DFT results

crystal & symmetry & case & functional & remark & result \\
\hline
Ag$_6$In intermetallic & C2/m & - & r2SCAN+SOC & doubtful: it includes the strain energy of another functional's geometry & formation enthalpy -0.03 eV atom⁻¹ \\
BaHfBi2 & R-3m & - & SCAN & doubtful: it includes the strain energy of another functional's geometry & formation enthalpy -0.60 eV atom⁻¹ \\
CaAuSi (calcium gold silicide) & P4/nmm & - & PBEsol & without LO-TO splitting & maximum zone-center phonon frequency (no LO-TO splitting) 268 cm⁻¹ \\
PdSe (palladium(II) selenide) & P4$_2$/mmc & at 1.5 GPa & PBEsol & - & basal-plane ρλ 82.04 10⁻¹⁶ Ω m²; ρ × λ parallel to the c axis 41.19 10⁻¹⁶ Ω m² \\